Calculated properties

When Cs₂GeCl₅Br [#107] is calculated with DFT (r2SCAN), the lowest zone-centre optic mode frequency (negative when imaginary) is 48.90 cm-1.